Simulation summary

rev-vdW-DF2 gives the reaction cyclo[C(CH2CH3)(O)CHCCHCHCH]* → CH3CH2C(O)CHCCHCHCH* on Ru(0001) a stretched C–C distance of the dissociating bond in the transition state of 1.93 Å, an abs(ν_imag) at the TS, rigid slab of 481 1/cm, a net Bader charge of the adsorbate at the transition state of -1.12 e and a ZPE difference between transition state and initial state of -0.13 eV.

ωB97M-V//ωB97X-D3(BJ) predicts that the gas-phase dissociative ionization e⁻ + Si(OH)2(OMe)2 → Si(OH)2(OMe) + OCH3⁺ (rearranged) + 2 e⁻ (remark: not checked against measurements) has a thermochemical threshold E_th(0 K) of 12.51 eV.

HSE06-D3//r²SCAN+rVV10 gives C2H6 on the Si(100)-(2×1):H surface, one H on every dimer atom (0.85 intact molecules per nm²) (remark: not checked against measurements) a ΔE_ads (negative means binding) of -0.23 eV.

LAK on r²SCAN geometries gives an O atom (bonded to 4 In at 2.11 to 2.35 Å) in non-crystalline InGaZnO4 (sample 8, generated by quenching, no defect introduced) (remark: such values missed their lab check; a learned potential made the glass) a ¹⁷O quadrupole coupling C_Q (eQV_zz/h) of 2.47 MHz.

rev-vdW-DF2 gives the elementary step Al(N(CH3)2)Cl2* → Al(N(CH3)2)Cl* + Cl* over γ-TiAl(110) with Al termination (remark: this method puts whole depositions too far uphill) a reaction energy with each species adsorbed separately of 0.21 eV.

r²SCAN+rVV10 gives a Si atom (bonded to O and 3 C) of intact adsorbed SiMe3(OEt) on pristine molybdenum (110) substrate (adsorbed at a surface density of 0.89 × 10¹⁴ per cm²) a silicon–oxygen bond length of 1.71 Å, a d_min(Si–C) of 1.86 Å, a longest Si–C bond length of 1.87 Å and a z coordinate relative to the highest non-hydrogen atom of the slab without adsorbate of 3.5 Å.

ωB97M-V//r²SCAN+rVV10 gives pentanenitrile adsorbed on OH-terminated amorphous HfO2 (6.7 OH nm⁻²) (cell footprint 1.19 nm²) (remark: not checked against measurements; one patch of a glass that a learned potential made) an adsorption energy for molecular (undissociated) adsorption, negative if favorable of -1.23 eV.

LDA gives wurtzite-type Al0.75Sc0.25N containing Hf at 6.25% of cation sites and charge-balancing cation vacancies at 2.08% of cation sites ((0001) film, 0% epitaxial strain, one Al32Sc12Hf3N48 SQS supercell) (remark: not checked against measurements) a longitudinal sound velocity v_33^D of 8.09 km/s.

r²SCAN-D4//ωB97X-D3(BJ) predicts that the gas-phase ion-pair formation e⁻ + ScBr → Sc⁺ + Br⁻ + e⁻ (remark: not checked against measurements; a ground state's spin is unsure; an electronic state is unsure) has a thermochemical threshold E_th(0 K) of 7.18 eV.

LAK ΔSCF on r²SCAN geometries gives an O atom (neighbours Zn at 1.91 Å (which has 3 O), Zn at 2.00 Å (5 O), Zn at 2.01 Å (3 O), Zn at 2.14 Å (4 O); 2.72 Å from the defect) at an O vacancy holding two H (charge 0; as two H on metals; the missing O was bonded to 1 In, 1 Ga and 2 Zn; nearest metals Ga at 1.8 Å, Zn at 1.8 Å, Zn at 2.5 Å, In at 2.9 Å and Zn at 3.5 Å) in amorphous In-Ga-Zn-O (In:Ga:Zn = 1:3:6) (remark: not checked against measurements; a learned potential made the glass; includes a lasting rearrangement of the glass) an O 1s XPS binding energy shift vs. the mean over O atoms in the defect-free film of -0.05 eV.

HISS gives an O vacancy near the interface of amorphous Al2O3 on β-Ga2O3(-201) (3.4 Å into the amorphous Al2O3 from interface 2, at a site bonded to 3 Al) (remark: one site in one model; a nearby site is lower; a lower state of another sort isn't counted; a lower structure may be missing; the same calculation in HSE06 missed its lab check) a Hubbard U of the defect level, U_eff, with q = +1 as the middle charge state of -0.83 eV.

PBEsol on rescaled r²SCAN geometries gives a self-supporting film (orientation (111), thickness 0.78 nm) of cubic RuAl (space group Pm-3m) (9 atomic layers thick, Al-terminated top and bottom, current in the [1-21] direction at 300 K) (remark: not checked against measurements) a Sharvin conductance per width G_Sh/W at a Fermi-level offset of -0.2 eV of 7.51 G₀/nm, a Sharvin conductance per width G_Sh/W at a Fermi-level offset of -0.1 eV of 6.42 G₀/nm, a Sharvin conductance per width G_Sh/W at a Fermi-level offset of +0.1 eV of 5.44 G₀/nm and a Sharvin conductance per width G_Sh/W at a Fermi-level offset of +0.2 eV of 6.45 G₀/nm.

HSE06-D3(BJ)//r²SCAN+rVV10 predicts that the etch step *ZrF4 + *O + HF(g) + HF(g) → *ZrF4-F + *O-H + HF(g) (HF splitting its H-F bond over ZrF4 and O, with a second HF as the proton's relay) on fluorinated monoclinic ZrO2(-111), with 18.0 F per nm² (at a site with one Zr that starts bonded to O at 1.97, O at 1.99, O at 2.24, F at 2.02, F at 2.07, F at 2.16 and F at 2.36 Å, 1.33 nm² cell) (remark: not checked against measurements; the surface is metastable, as it has a lower form) has a forward barrier from the adsorbed state of 1.30 eV, a ΔE_TS vs. isolated reactants of 0.16 eV, a backward barrier from the surface-bound products of 0.06 eV and an overall activation energy (maximum energy rise from any state to any later state, desorption included) of 1.66 eV.

rev-vdW-DF2 gives NH2 adsorbed on Ir(211) precovered with 9.1 NH per nm² (1.09 nm² cell) (remark: the layer rearranges into a higher form than its reference, and a lower one may exist) a minimum adsorbate–surface N–Ir distance of 2.08 Å and a r(N–H) within the adsorbate of 1.02 Å.

r2SCAN gives substitutional Sn on the Si site in hexagonal Ti5Si3 (space group P63/mcm) a Sn magnetic moment of 0.0 μB, a trace of the relaxation volume tensor of 9.8 Å³, a shortest tin-titanium distance of 2.66 Å and a shortest tin-silicon distance of 3.02 Å.

rev-vdW-DF2 predicts that CH3NCH(a) → CH3N(a) + CH(a), Al3Sc(111), Al/Sc termination (remark: this method missed its lab check) has a reaction barrier measured from the adsorbed reactant of 0.80 eV.

transition-state theory on HSE06-D3(BJ)//r²SCAN+rVV10 predicts that the reaction PH2* → PH* + H* (decomposition of an adsorbed fragment; the group's H moves to a surface Ge atom that is two bonds from its site, and its P atom bonds to a surface Ge atom that is two bonds from its site) at the two atoms of one dimer (Ge-PH2 and Ge-H) on otherwise clean Ge(001)-2×1, strained by −1.5% in its plane (2.48 nm² cell) (remark: r2SCAN+rVV10 missed its lab check on barriers; a state with two lone dangling bonds may have a lower, spin-polarized form; its electronic state is in doubt; the path was followed in a higher electronic state) has a common logarithm of the reaction rate constant over the barrier (s⁻¹) at T = 300 °C of -1.2, a common logarithm of the reaction rate constant over the barrier (s⁻¹) at T = 400 °C of 0.9 and a common logarithm of the reaction rate constant over the barrier (s⁻¹) at T = 500 °C of 2.5.

RPBE + defect scattering theory gives Si substituting for Ca in an off-center position in orthorhombic CaSi (space group Cmcm) (remark: not checked against measurements) an average residual resistivity per at.% over crystal directions, dilute limit of 48.9 μΩ cm per at.%.

scalar-relativistic r²SCAN predicts that a pair of neutral Ag and Te atoms in vacuum (μ < 0 if Te is δ−, lowest-energy electronic solution found) has a dipole at 1.4 Å internuclear separation of -0.88 D, a dipole at 1.5 Å internuclear separation of -1.39 D, a dipole at 1.6 Å internuclear separation of -1.78 D, a dipole at 1.8 Å internuclear separation of -2.36 D, a dipole at 2 Å internuclear separation of -2.77 D and a dipole at 2.2 Å internuclear separation of -3.09 D.

r2SCAN predicts that substitutional Cl on the As site in cubic BAs (space group F-43m) (charge-neutral, N↑ − N↓ = 2) has a smallest eigenvalue of the on-site force-constant matrix of Cl of 3.5 eV/Å², a Cl self-force constant in the principal direction of intermediate stiffness of 8.0 eV/Å² and an on-site force constant of Cl along the stiffest direction of 10.7 eV/Å².

optB88-vdW//rev-vdW-DF2 predicts that the reaction RhCl3* + Al* → RhCl2* + AlCl* on Rh(111) (remark: the same calculation in rev-vdW-DF2 missed its lab check; no saddle, as the path falls straight to the products; the top lies below the separated reactants or products) has a barrier along the proposed path, relative to the separately adsorbed reactants of -0.03 eV.

r2SCAN gives a Zn atom (bonded to 4 O at 1.90 to 2.04 Å) (the higher in coupling of 2 such) in amorphous In-Zn oxide (In:Zn = 1:3) (defect-free, quenched sample 2) (remark: such values missed their lab check; a learned potential made the glass) a C_Q (e²qQ/h) of ⁶⁷Zn of 18.4 MHz and a η (EFG) of 0.83.

r2SCAN gives a Zn atom (bonded to 4 O; 3.50 Å from the defect) at interstitial H (charge -1; as a hydroxyl; nearest metals Ga at 2.5 Å, Zn at 2.7 Å, In at 2.7 Å, Zn at 3.1 Å and In at 3.2 Å) in amorphous In-Ga-Zn-O (In:Ga:Zn = 4:1:1) (remark: not checked against measurements; a learned potential made the glass; it may ionize in a larger cell; metals trap two of the electrons, and in HSE06 such forms are almost never as stable as charge +1; without the cell's charged background, about 0.2 eV higher per unit of positive charge; with the core hole its sign may differ) an initial-state Zn 1s core-level binding energy shift relative to the Zn average in the defect-free film of 0.35 eV and an initial-state Zn 1s core-level binding energy shift relative to the same atom in the defect-free structure of -0.07 eV.

CCSD(T)//ωB97X-D3(BJ) predicts that the gas-phase dissociative electron attachment e⁻ + iPr-fmd → (CH3)2CHNCHN + iPr⁻ (parent molecule: the neutral radical of the N,N'-diisopropylformamidinato ligand) (remark: not checked against measurements) has a thermochemical threshold E_th(0 K) of 3.53 eV.

r2SCAN predicts that O at the Σ5 (310)[001] symmetric tilt grain boundary in fcc Cu (most stable site, one solute atom per 0.81 nm²) has a distance from the O solute to the nearest Cu atom of 1.94 Å, an atoms-in-molecules (AIM) charge of the O solute atom of -1.16 e and a V_Voronoi of the O solute of 8.5 Å³.

B2GP-PLYP-D3(BJ)//ωB97X-D3(BJ) gives the gas-phase dissociation SiMe2(nBu) → SiMe2 + nBu (remark: not checked against measurements) a bond dissociation energy at 0 K of 2.56 eV.

r2SCAN predicts that MoP (space group P-6m2) (remark: not checked against measurements) has a PDOS_Mo-p(E_F)/ΣPDOS(E_F) of 1 %, a Mo d-state weight in the summed PDOS at E_F of 86 %, a percentage P s character of the projected density of states at the Fermi level of 1 %, a PDOS_P-p(E_F)/ΣPDOS(E_F) of 10 % and a P d-state weight in the summed PDOS at E_F of 2 %.

r2SCAN gives interstitial H in amorphous In-Ga-Zn-O with an In:Ga:Zn atomic ratio of 1:1:4 (total charge -1, r(H–Zn)₁ = 1.62 Å, r(H–Zn)₂ = 1.96 Å, r(H···O) = 2.55 Å to the nearest O) (remark: a learned potential made the glass; this method's wavenumbers just missed their lab check) a wavenumber of the stiffest harmonic H mode of 1573 1/cm and a net Bader charge of H of -0.46 e.

LC-ωPBE-D3(BJ)/SMD//B3LYP-D4 gives the reaction H2O2 + SiH(SiH3)3 → H2O + SiH(SiH3)2(OSiH3) in aqueous solution (pure water as a continuum only, non-dissociated solutes at 1 mol/L) (remark: checked against only a few measurements) a ΔG of reaction (25 °C) of -467.2 kJ/mol.

optB88-vdW//rev-vdW-DF2 predicts that CH3NH(ad) → CH2NH(ad) + H(ad) on β-Mo2N(001) (Mo/N-terminated) (remark: the same calculation in rev-vdW-DF2 missed its lab check) has a reaction barrier measured from the adsorbed reactant of 0.79 eV.

PBEsol ΔSCF on r²SCAN+rVV10 geometries predicts that a surface Co atom (bonded to 7 Si, and to O of the adsorbate; 0.5 Å below the adsorbate-free surface's top heavy atom; one of 2 alike) beside intact adsorbed O3 on bare CoSi2(111) slab whose topmost trilayer is Si–Co–Si (adsorbed at a surface density of 0.91 × 10¹⁴ per cm²) (remark: its lab check passed, but had no case like this; its calibration, in a metal, may not carry over; at best metastable, as a reacted form is lower) has a Co 2p3/2 core-level binding energy relative to E_F (calibrated against one experimental peak) of 778.38 eV.

HSE06 at r²SCAN's lattice gives a complex of substitutional Si on the Y site and a vacancy on the Y sublattice in cubic Y2O3 (space group Ia-3) (charge -2, C1 symmetry, local vibrational mode: the 2nd highest of 4, mainly a stretch of O-Si) (remark: its lab check passed, but had no case like this) a harmonic frequency of 779 1/cm.